Computed values

[DFT-LDA] SnTiPbSrSe₆ (F4̄3m, cubic): calculated electronic band gap = 0.00 eV
[B3LYP] ZrO2 (P42/nmc): calculated electronic band gap = 5.99 eV; vs experimental value: band gap = 5.8 eV (tetragonal)
[r2SCAN meta-GGA] Sb₂Se₂Te, 2D slab, in-plane ε_xx = ε_yy = +0.75%: calculated electronic band gap = 0.86 eV
[HSE03] NiO, 2D slab (remark: doubtful: the run may have ended in a false, metastable or unconverged electronic or spin state): calculated electronic band gap = 0.00 eV